First-principles data

- TaN (P-6m2), dissolved Pt, rich limits set by the pure elements or spontaneous vacancies, ignoring other compounds: optB86b-vdW on r2SCAN geometries (remark: the same calculation in r2SCAN missed its lab check; this route is in doubt) Ta-rich equilibrium activation enthalpy of diffusion via V_N, with its most stable site as the zero of energy 8.16 eV, N-rich equilibrium activation enthalpy of diffusion via V_N, with its most stable site as the zero of energy 16.16 eV
- VN (vanadium nitride) (P-6m2, #187), solute Os atoms, rich limits from the elemental reference phases or the onset of spontaneous vacancy formation, neglecting secondary compound phases: r²SCAN (remark: this method missed its lab check; this route is in doubt) equilibrium activation energy Q for diffusion via N vacancies in the V-rich limit, measured from its lowest-energy site 7.65 eV, N-rich equilibrium activation enthalpy of diffusion via V_N, with its most stable site as the zero of energy 15.78 eV